DFT results

crystal, space group, system, method, result
RuCuAl₄, "P4/mmm, no. 123", "neutral copper vacancy (VCu), 24-atom supercell", optB86b-vdW, density of states within about 0.4 eV of the Fermi level 0.481 states/eV per atom
Ni₂Ge, "P6₃/mmc, no. 194", "aluminum replacing nickel (AlNi) (14-fold site), 8.33% Al doping", MS0, density of states within about 0.4 eV of the Fermi level 0.449 states/eV per atom
Co₇Cu, "Fm3̄m, no. 225", -, DFT-r2SCAN, density of states within about 0.4 eV of the Fermi level 0.889 states/eV per atom; spin polarisation near the Fermi level -70.78 %; largest spin moment on one atom 1.922 μB
Hf₂S, "P6₃/mmc, no. 194", "manganese replacing hafnium (MnHf), 1 in every 16 substituted", AM05, density of states within about 0.4 eV of the Fermi level 0.442 states/eV per atom; spin polarisation near the Fermi level 6.11 %; net spin moment of the cell 4.284 μB; largest spin moment on one atom 3.677 μB